Calculated properties

C-for-Si substitution at the coincidence interface of O-terminated α-quartz SiO₂(0001) on tetragonal MoSi₂(110), one solute atom per 1.59 nm², matched at 9:7 surface cells, rotated by 19°, SiO2 strained by 4.4% and 4% | r²SCAN (remark: this method missed its lab check; an idealized interface, with no sites tried inside the SiO2; the partner has distorted; the conductor would break within itself first; the fracture surfaces are metastable; the bare oxygen-rich face may have a lower form) | change in ideal work of separation per segregant atom, Rice-Wang thermodynamic model, segregant on the MoSi₂ fracture surface (negative if embrittling): -1.50 eV | ΔW_sep/A, solute on the MoSi₂ fracture surface: -0.15 J/m²
Mg substituting for Ir at the Σ5 (310)[001] symmetric tilt grain boundary in IrAl with the CsCl structure, one solute atom per 0.85 nm² | RPBE (remark: not checked against measurements) | Rice-Wang change in cleavage work per impurity atom (negative when embrittling), impurity at its minimum-energy site on either cleaved surface: -1.23 eV